Simulation summary

When RbK2Mn2F7 (I4/mmm) is calculated with r²SCAN+U (remark: without LO-TO splitting), the highest Γ-point phonon frequency is 406 cm-1.
We ran r²SCAN+rVV10 on CdErCsTe3 (#63) (remark: without LO-TO splitting) and found that its highest Γ-point phonon frequency is 171 cm-1.
When ordered Sr2.5Ca0.5AlO4F (#42) is calculated with r²SCAN (remark: without LO-TO splitting), the highest Γ-point phonon frequency is 757 cm-1.
When Cu2MgTiSe4 (I-42m) is calculated with r²SCAN (remark: without LO-TO splitting), the highest Γ-point phonon frequency is 327 cm-1.
We ran r²SCAN+rVV10 on Ag(C4H4N2)(NO2) (#15) (remark: without LO-TO splitting) and found that its highest Γ-point phonon frequency is 3195 cm-1.
When cubic AlLiK2F6 is calculated with r²SCAN (remark: without LO-TO splitting), the highest Γ-point phonon frequency is 572 cm-1.
We ran r²SCAN+rVV10 on Ca(SCN)2·4H2O (P3221) (remark: without LO-TO splitting) and found that its highest Γ-point phonon frequency is 3619 cm-1.
When SrNbO3 (Pnma) is calculated with r²SCAN (remark: without LO-TO splitting), the highest Γ-point phonon frequency is 727 cm-1.